Calculated properties

Task: estimate the DFT-r2SCAN result for one impact of a neutral 15 eV Ar atom on Cl-terminated Si(100)-(2×1) (one Cl per dimer atom) (incident along the normal, aimed at a point 0.1 Å from the highest Si atom, on a line that passes 0.75 Å from Cl 1.9 Å above the top and 0.10 Å from Si at the top, slab at 0 K) (remark: not checked against measurements; one trajectory, not a mean).
Answer: net energy change of the relaxed slab plus any departed species at rest, relative to the pristine slab and the free projectile 4.55 eV

Task: estimate the r2SCAN+rVV10 result for SiH4 on unpassivated, bare Ta(110) (coverage 0.81 per nm², reacted: split into SiH (on Ta) and 3 × H (on Ta), 3 Si-H bonds opened) (remark: this method missed its lab check).
Answer: reactive adsorption energy E_ads vs. gas-phase adsorbate (more negative = stronger binding) -4.67 eV

Task: estimate the HSE06-D3(BJ)//r2SCAN+rVV10 result for the reaction O-H* + HfCp(NMe2)3 → O-Hf(C5H5)(NMe2)2* + HNMe2 (HfCp(NMe2)3 = (cyclopentadienyl)tris(dimethylamido)hafnium) at a full inhibitor layer of pivalic acid (bound by tBuCOOH + OH* → C5H9O2* + H2O; 3.3 per nm²) on amorphous HfO2 with 6.7 OH per nm² (1.19 nm² cell) (remark: not checked against measurements; a surface atom is drawn up, over an unknown barrier; one patch of a glass that a learned potential made).
Answer: reaction energy with the products still adsorbed, referenced to the separated reactants 1.24 eV and reaction energy to the fully separated products, referenced to the separated reactants 0.95 eV

Task: estimate the RPBE on r2SCAN geometries result for Mo substituting for Zr in amorphous Ni50Zr50 (unweighted average over sites) (remark: not checked against measurements; a learned potential made the glass; only 1 site gave a value; sites were chosen for an easy hop of the host's atom).
Answer: solute–vacancy binding energy for an adjacent Zr vacancy (positive = attraction) -0.09 eV and migration barrier into a neighboring Zr vacancy 0.96 eV

Q: What does r2SCAN ΔSCF on r2SCAN+rVV10 geometries give for a C atom (in C5H7O2; bonded to O and 2 C; one of 2 alike) of reacted acetylacetone (enol) (split into C5H7O2 (on Zr) and H (on O)) on bare (-111) surface of monoclinic ZrO2 (areal coverage of 0.75 per square nanometer) (remark: not checked against measurements; other products may be lower)?
A: The C 1s core-level shift relative to C bonded to O and 2 C in gas-phase Hacac (heavy-atom neighbors at 1.31, 1.38 and 1.49 Å) is -0.72 eV, the initial-state part of the C 1s shift (relative to C bonded to O and 2 C in gaseous Hacac, 1.31, 1.38 and 1.49 Å from its heavy neighbours) is 0.63 eV and the final-state (screening) part of the C 1s shift (relative to C bonded to O and 2 C in gaseous Hacac, 1.31, 1.38 and 1.49 Å from its heavy neighbours) is -1.35 eV.

Q: What does DFT-r2SCAN give for a Zn atom (bonded to 5 O; to 4 O without the defect; 2.45 Å from the defect) at interstitial H (charge -1; as a hydroxyl; nearest metals Zn at 2.3 Å, Zn at 2.4 Å, In at 2.7 Å, Zn at 2.7 Å and Zn at 2.8 Å) in amorphous oxide of In and Zn in the atomic ratio 1:3 (remark: not checked against measurements; a learned potential made the glass; it may ionize in a larger cell; metals trap two of the electrons, and in HSE06 such forms are almost never as stable as charge +1; without the cell's charged background, about 0.2 eV higher per unit of positive charge; with the core hole its sign may differ)?
A: The initial-state ΔBE(Zn 1s) vs. the Zn mean in the defect-free film is -0.42 eV and the change in the atom's initial-state Zn 1s binding energy on introducing the defect is -0.47 eV.

Task: estimate the DFT-r2SCAN result for 3C-SiC:Ga (F-43m, [Ga] = 1.8×10²¹ cm⁻³, 3.7% of Si sites) (ordered neutral dopants, r2SCAN lattice parameters of the pristine host, site symmetry -43m) (remark: not checked against measurements).
Answer: mean nearest-neighbour distance of gallium 1.991 angstrom, Ga displacement from the substitutional site 0.00 angstrom and average distance from the original host atom to its nearest neighbors before substitution 1.887 angstrom

Q: What does LC-ωPBE-D3(BJ)/SMD//B3LYP-D4 give for Si–O bond cleavage in Si(OH)3-OSiH3 (a cluster model of SiO2) by HF together with H3O⁺ in aqueous solution (reactants plus 3 explicit H2O, preformed etchant complex conc. 1 M, associative mechanism) (remark: this method missed its lab check)?
A: The relative Gibbs energy of the post-reaction complex (25 °C, separated reactants as zero) is 20.9 kJ/mol.

Q: What does ωB97X-D3(BJ) give for the MoO2Cl2···HCOOH precursor complex on the gas-phase protolysis pathway to MoO2(HCOO)Cl + HCl (in the singlet electronic state)?
A: The distance between the Mo and Cl atoms whose bond is broken in the reaction is 2.28 angstrom, the molybdenum-chlorine bond order from Mayer analysis for the bond that the reaction breaks is 1.02, the distance between the H and O atoms whose bond is broken in the reaction is 0.99 angstrom, the hydrogen-oxygen bond order from Mayer analysis for the bond that the reaction breaks is 0.91, the d(Mo–O) for the bond formed by the reaction is 2.34 angstrom and the Mo–O Mayer BO (bond made in the reaction) is 0.27.

Task: estimate the harmonic transition-state theory on rev-vdW-DF2 result for the reaction Al(N(CH3)2)2(EtCp)* → Al(N(CH3)2)2* + (EtCp)* on Al/Ni-terminated NiAl(110) (remark: this method missed its lab check on barriers; an earlier saddle may be higher).
Answer: log10 k_fwd (s⁻¹) at 200 °C 7.7, log10 k_fwd (s⁻¹) at 300 °C 8.9, log10 k_fwd (s⁻¹) at 400 °C 9.7, log₁₀(k_−1/s⁻¹), reverse step, per site with θ = 1 for each reacting adsorbate, T = 300 °C 7.5 and log10 of the reaction probability per incident gas molecule at 300 °C 0.0

Q: What does r2SCAN+rVV10 + transition-state theory with a kT/h prefactor give for a Si dangling bond (backed by three Si, a model of the Pb1 centre) near the interface of Si4O5N2 on a Si(001) substrate (1.0 Å into the Si from interface 2, total charge 0, reaction: Si-H + H′2 → Si-H′ + HH′) (remark: one path at one site in one model; an end point may not be fully relaxed; the same calculation in HSE06 missed its lab check)?
A: The log10 of the ZPE-corrected forward rate constant in s⁻¹ at 125 °C is -26.2, the log10 of the ZPE-corrected forward rate constant in s⁻¹ at 400 °C is -10.0, the zero-point-corrected log10 of the reverse reaction rate in s⁻¹ at 125 °C is -26.2 and the zero-point-corrected log10 of the reverse reaction rate in s⁻¹ at 400 °C is -10.0.

Q: What does transition-state theory on r2SCAN+rVV10 give for the reaction [C2H3O2]* + Ru(tmm)(CO)3 → [C2H3O2]Ru(tmm)(CO)2* + CO (Ru(tmm)(CO)3 = tricarbonyl(trimethylenemethane)ruthenium) at a full inhibitor layer of acetic acid (bound by AcOH + OH* → C2H3O2* + H2O; 4.1 per nm²), less one molecule per cell, on model native oxide of Mo: a-MoO3, 4.1 OH nm⁻² (in-plane cell area 1.46 nm², pressure of the gas 10 Pa) (remark: not checked against measurements; a structure isn't fully relaxed; an unconfirmed saddle; one patch of a glass that a learned potential made; the reference layer relaxed to a lower form; with estimated vibrations)?
A: The base-10 logarithm of the per-site net rate in s⁻¹ at 150 °C, assuming no competing reactions is -15.7, the base-10 logarithm of the per-site net rate in s⁻¹ at 250 °C, assuming no competing reactions is -12.8 and the base-10 logarithm of the per-site net rate in s⁻¹ at 350 °C, assuming no competing reactions is -10.8.

Task: estimate the PBEsol ΔSCF on r2SCAN+rVV10 geometries result for an F atom (bonded to 3 Rh of the surface; one of 2 alike) of reacted NF3 (split into N (on Rh) and 3 × F (on Rh)) on bare Rh(111) (coverage 1.01 per nm²) (remark: not checked against measurements; other products may be lower).
Answer: chemical shift of the fluorine 1s binding energy relative to fluorine bonded to nitrogen in NF3 vapour, corrected by adding the work function of the adsorbate-free surface -6.69 eV

Task: estimate the HSE06 + transition-state theory with r2SCAN prefactors result for interstitial hydrogen in amorphous indium zinc oxide (In:Zn = 1:5) (150-atom cell, configuration 6) (remark: a learned potential made the glass; the activation energy is too high, to judge by measurements; the highest saddle's energy is only estimated).
Answer: defect diffusivity at 100 °C in charge state +1, as log10(D in cm²/s) -14.4, defect diffusivity at 200 °C in charge state +1, as log10(D in cm²/s) -11.7, defect diffusivity at 300 °C in charge state +1, as log10(D in cm²/s) -10.1 and defect diffusivity at 400 °C in charge state +1, as log10(D in cm²/s) -8.9

Task: estimate the DFT-r2SCAN result for an In atom (with a share of the trapped electrons; neighbours O at 2.14, 2.22, 2.24, 2.41 and 2.47 Å; nearest metal Zn at 2.61 Å; 2.01 Å from the defect) at an O vacancy holding one H (charge -1; as H on metal; the missing O was bonded to 3 In and 1 Zn; nearest metals Zn at 1.7 Å, In at 2.0 Å, In at 2.3 Å, In at 2.3 Å and Zn at 3.0 Å) in amorphous InGaZnO4 (a-InGaZnO4) (remark: such values missed their lab check, which had only other elements; a learned potential made the glass; it may ionize in a larger cell; metals trap two of the electrons, and in HSE06 such forms are almost never as stable as charge +1; the sign means little, as η is near 1).
Answer: ¹¹⁵In NQCC (C_Q) 198 MHz and quadrupolar asymmetry 0.95

Task: estimate the HSE06+rVV10 on r2SCAN+rVV10 geometries result for one Au atom on defect-free freestanding single-layer 1T-PtSe2 (remark: the same calculation in r2SCAN+rVV10 missed its lab check).
Answer: E_ads at the most favorable site, referenced to the isolated atom, positive for binding 1.36 eV and ETS (through-sheet penetration, free atom = 0) 1.10 eV

Task: estimate the scalar-relativistic ωB97M-V result for the aluminum–copper neutral-atom pair in isolation (lowest-energy state found, with respect to the isolated atoms) (remark: not checked against measurements).
Answer: interaction energy at a separation of 0.2 Å 7201.4 eV, interaction energy at a separation of 0.25 Å 4576.6 eV, interaction energy at a separation of 0.3 Å 2987.8 eV, interaction energy at a separation of 0.35 Å 2021.7 eV, interaction energy at a separation of 0.4 Å 1411.1 eV and interaction energy at a separation of 0.45 Å 1010.8 eV

Task: estimate the ωB97X-D3(BJ) result for gaseous SOCl⁻ (triplet, anion of: chlorooxosulfur) (remark: a ground state's spin is unsure).
Answer: interatomic distance d(S-O) 1.500 angstrom, interatomic distance d(S-Cl) 2.880 angstrom and Cl–S–O angle 179 degrees

Q: What does harmonic transition-state theory on optB88-vdW//rev-vdW-DF2 give for NH_ads → H_ads + N_ads on the (211) surface of iridium (remark: the same calculation in rev-vdW-DF2 missed its lab check on barriers)?
A: The log10 k_fwd (s⁻¹) at 200 °C is 1.5, the log10 k_fwd (s⁻¹) at 300 °C is 3.5, the log10 k_fwd (s⁻¹) at 400 °C is 4.9 and the log₁₀(k_−1/s⁻¹), reverse step, per site with θ = 1 for each reacting adsorbate, T = 300 °C is 1.8.

Q: What does DFT-r2SCAN give for polar orthorhombic (Pca21) HfO2 with Al on 6.25% of the cation sites and compensating vacancies on 1.56% of the O sites ((111) film at -2% biaxial strain, one quasi-random Hf30Al2O63 cell, single domain, axis 1 the long one and 3 along the polarization as counted from fluorite) (remark: not checked against measurements; the polar phase is strongly distorted)?
A: The stiffness tensor element c44 is 52 GPa, the stiffness tensor element c55 is 56 GPa and the stiffness tensor element c66 is 63 GPa.

Task: estimate the transition-state theory on r2SCAN+rVV10 result for the reaction [C5H14NSi]* + Zr(NMe2)4 → NMe2* + [C5H14NSi]Zr(NMe2)3* (Zr(NMe2)4 = tetrakis(dimethylamido)zirconium) at a full inhibitor layer of (dimethylamino)trimethylsilane (bound by SiMe3(NMe2) → SiC5H14N* + ½ H2; 2.0 per nm²) on bare (110) face of tungsten (in-plane cell area 1.48 nm², pressure of the gas 10 Pa) (remark: not checked against measurements; the product can fall back, so it assumes a further step that takes 1 s; with estimated vibrations).
Answer: base-10 logarithm of the per-site net rate in s⁻¹ at 150 °C, assuming no competing reactions -23.1, base-10 logarithm of the per-site net rate in s⁻¹ at 250 °C, assuming no competing reactions -21.0 and base-10 logarithm of the per-site net rate in s⁻¹ at 350 °C, assuming no competing reactions -20.8

Task: estimate the ωB97X-D3(BJ) result for gaseous SnF2(NH2)2 (name: diamidodifluorotin).
Answer: Hirshfeld charge of the tin atom 0.80 e, partial charge per F atom (Hirshfeld) -0.30 e and Hirshfeld fragment charge of each amide (NH2) ligand -0.10 e

Task: estimate the CCSD(T)//ωB97X-D3(BJ) result for the gas-phase bond fission of AlF2Br yielding AlF2 + Br (remark: not checked against measurements).
Answer: bond dissociation energy at 0 K 4.28 eV

Task: estimate the rev-vdW-DF2 result for WCl2 in Cmce (remark: not checked against measurements).
Answer: ΔEf -0.86 eV atom⁻¹
Experiment gives it a formation enthalpy of -257.3 kJ/mol, or -0.8889 eV/atom (298 K).

Q: What does RPBE on rescaled rev-vdW-DF2 geometries give for a single substitutional P impurity in the surface plane of Mo(100) (remark: the same calculation in rev-vdW-DF2 missed its lab check on pure metals; metastable, as the impurity lies lower away from the site)?
A: The ΔE for host + PH3(g) → host with P in place of one Mo + 3/2 H2(g) + Mo(s) is -1.89 eV and the segregation energy E_seg with respect to the same type of site at a depth of 4.6 Å (negative if this site is favoured) is -2.55 eV.

Q: What does LAK give for a platinum-electrode MIM stack, Pt(111)/a-HfO2/Pt(111) (interface number 2) (remark: one small model of the interface; run without spin; the same calculation in HSE06 failed its lab check)?
A: The n-type Schottky barrier height (metal Fermi level to oxide CBM) is 2.94 eV.

Task: estimate the PBEsol ΔSCF on r2SCAN+rVV10 geometries result for a Cl atom (bonded to H, and to Si of the surface) of intact adsorbed HCl on bare β-Si3N4(0001) (coverage 0.67 per nm²) (remark: not checked against measurements; the surface is metastable, as it has a lower form; at best metastable, as a reacted form is lower).
Answer: Cl 2p3/2 core-level shift (CLS) from the line of Cl bound to H in gas-phase HCl 0.21 eV

Task: estimate the r2SCAN+rVV10 on rev-vdW-DF2 geometries result for an ordered monolayer of the thiol C6HF5S (R-SH → RS* + ½ H2, R = pentafluorophenyl) on Cu(111) (clean surface) (remark: not checked against measurements; without the metal adatoms that real thiolates bind; a small difference, which magnifies errors).
Answer: ΔE_rxn per additional molecule for a coverage change from 2.60 to 3.04 nm⁻² (exothermic if negative) -2.0 eV and ΔE_rxn per additional molecule for a coverage change from 3.04 to 3.64 nm⁻² (exothermic if negative) -1.3 eV

Q: What does transition-state theory on rev-vdW-DF2//r2SCAN+rVV10 give for the reaction C4H10N* + H2O → BuNH2 + OH* at a full inhibitor layer of butylamine (bound by BuNH2 → C4H10N* + ½ H2; 2.5 per nm²) on bare (0001) face of ruthenium (in-plane cell area 1.57 nm², pressure of the gas 10 Pa) (remark: r2SCAN+rVV10 missed its lab check on layers' densities and losses; a higher saddle may lie on the way)?
A: The Arrhenius activation energy Ea with the adsorbed state as initial state, T = 250 °C is 0.75 eV, the log k (base 10, k in s⁻¹) for the surface reaction from the adsorbed state at 250 °C is 4.0, the log10 of the backward rate constant (s⁻¹) at 250 °C is 2.1 and the log10 of the reactive uptake coefficient at 250 °C is -6.2.

Q: What does r2SCAN+rVV10//rev-vdW-DF2 give for the *Al(N(CH3)2)3 + *TiI4 → *Al(N(CH3)2)3I + *TiI3 step over the Al-terminated γ-TiAl (110) facet (remark: the same calculation in rev-vdW-DF2 missed its lab check; the energy of spin polarization is rev-vdW-DF2's; an adsorbed state has a lower form, perhaps behind a barrier; the program warned about an electronic state; close to its periodic image, so may depend on the cell's size; a lower minimum lies just before the saddle; the slab's lower magnetic state isn't used; the top lies below the separated reactants or products)?
A: The activation energy relative to the separately adsorbed reactants is -0.69 eV.

Q: What does detailed balance with unit sticking on rev-vdW-DF2 give for Ni(CO)4 adsorbed on Ni(111) (remark: this method missed its lab check on binding energies; some starts fell apart, so it may be short-lived)?
A: The log10 of the desorption rate constant in s⁻¹ at 200 °C is -11.7, the log10 of the desorption rate constant in s⁻¹ at 300 °C is -6.8 and the log10 of the desorption rate constant in s⁻¹ at 400 °C is -3.3.

Q: What does HSE06-D3//r2SCAN+rVV10 give for atomic Cl adsorbed on bare GaN(10-10) (coverage 1.01 per nm²) (remark: not checked against measurements)?
A: The adsorption energy (negative if bound) is -2.87 eV and the adsorption energy relative to ½ Cl2 is -1.55 eV.